First-principles data

r2SCAN+U gives CsFeO2 (P2_12_12_1) a magnetization M of 0.00 μB per atom.
r2SCAN+rVV10 gives Na4Cu3Cr6Se12 (P2/m) a calculated energy band gap of 0.00 eV.
hybrid DFT (HSE06) predicts that BaSrAuCl2F3 (Cmme) has a calculated min. direct gap of 3.37 eV.
DFT (r2SCAN) gives Cs2PbMnCl6 (Fm-3m) a calculated min. direct gap of 3.20 eV.
DFT (r2SCAN) predicts that ThPdPb (P-62m) has a G-modulus of 33 GPa and an elastic modulus (E) of 89 GPa.
DFT (r2SCAN) gives Cs3Mn2P2H (I4/mmm) a V/N of 29.4 Å^3/atom.
DFT (PBE) predicts that Fe2(PO4)F3 (P2_1) has a largest atom-resolved magnetic moment of 3.58 μ_B, a magnetization of 0.00 T and an energy change from FM to the most stable non-FM ordering of -106 meV per magnetic atom.
DFT (r2SCAN) predicts that CsRbK4O3 (I4mm) has an E_form of -1.12 eV per atom.
HSE06+D3 predicts that MgGa2Se4 (I-4) has a magnetization M of 0.00 μB per atom.
r2SCAN+rVV10 gives Tl2AuSbSe4 (I-42m) a V/N of 27.4 Å^3/atom.
rev-vdW-DF2 predicts that CsKO (R-3m) has an E_form of -1.16 eV per atom.
r2SCAN linear response gives Na2CoS2 (P-4m2) an energy width of the spin-wave dispersion from a linear-response (LR) calculation of 58 meV, a θ_CW (linear response) of -317 K, a magnon velocity from linear response of 24.7 km/s and a T_N^MFA (linear response) of 310 K.
DFT (r2SCAN) gives LiCaAg2P2 (P-3m1) a G-modulus of 24.9 GPa and an elastic modulus (E) of 66.6 GPa.
r2SCAN+U gives Cs2CuCrF6 (Fm-3m) a V/N of 15.7 Å^3/atom.
DFT (r2SCAN) gives Zr2ZnB2 (P63/mmc) a crystal density of 6.34 g/cm^3, an atomisation energy per atom of 5.74 eV per atom and a D(E_F) of 0.16 per eV per atom.
DFT (PBE) predicts that manganese monoboride (MnB) (Pnma) has a V/N of 8.3 Å^3/atom.
r2SCAN0 predicts that Cs2LiLuF6 (Fm-3m) has a calculated energy band gap of 10.76 eV.
DFT (PBE) gives Cs2TlBi (C2/c) an E_form of -0.29 eV per atom.
vdW-DF3-opt2 gives defect chalcopyrite zinc gallium sulfide a magnetization M of 0.00 μB per atom.
r2SCAN+rVV10 predicts that ZnFe2O2F4 (C2/m) has a V/N of 11.0 Å^3/atom.
hybrid DFT (HSE06) predicts that KRa2Nb3O10 (Cmc21) has a V/N of 15.4 Å^3/atom.
r2SCAN+D4 gives SeI3Cl (I-43m) a V/N of 36.2 Å^3/atom.
DFT (r2SCAN) gives NaPd3B (P6/mmm) an E_form of -0.34 eV per atom.
r2SCAN+rVV10 predicts that UNbO4(OH)2 (P2_1/c) has a crystal density of 6.14 g/cm^3, an energy relative to competing phases of 60 meV/atom and an atomisation energy per atom of 5.98 eV per atom.
DFT (PBE) gives NaHgAs (P6_3/mmc) a V/N of 26.3 Å^3/atom.
hybrid DFT (HSE06) gives LiBC2O6 (I-42d) a calculated energy band gap of 7.14 eV.
r2SCAN+U gives CuCoMnF6 (C2/c) an E_form of -2.33 eV per atom.
LDA against the same mixture predicts that RbNdBeO3 (P63/mmc) (compare: mixture) has a formation energy with respect to competing phases (LDA) of 98 meV/atom.
DFT (r2SCAN) predicts that VMnRuGe (F-43m) has an E_form of -0.29 eV per atom.
r2SCAN+rVV10 predicts that CoMn3Te4 (I-42m) has a V/N of 29.6 Å^3/atom.
r2SCAN+D4 gives P2OSF4 (P2_1/m) an E_form of -2.08 eV per atom.
r2SCAN+U+rVV10 predicts that K3Cr4F12 (P2/c) has a magnetization M of 0.79 μB per atom.